Computed values

Task: estimate the r²SCAN result for the (50-52) twin boundary in WC-type MoP (remark: a lower structure may exist; may depend on the cell's size).
Answer: d_min(Mo-Mo) 3.04 Å, shortest Mo–P interatomic distance 2.26 Å and d_min(P-P) 2.13 Å